DFT results

## α-cristobalite SiO<sub>2</sub>(101) surface with 4.9 single silanol groups per nm², band of the O-H stretch of hydrogen-bonded OH bonded to Mo (one mode per cell) at the reacting site after the step O-MoOCl3* + H2O → O-MoOCl2(OH)* + HCl (earlier: MoOCl4 binds at O-H and loses Cl as HCl), 1.6 nm² surface cell
r2SCAN+rVV10 results
remark: such values missed their lab check in r2SCAN+rVV10; the product may have lower forms
harmonic vibrational wavenumber ν̃: 3125 cm⁻¹
harmonic wavenumber after deuteration (H → D): 2282 cm⁻¹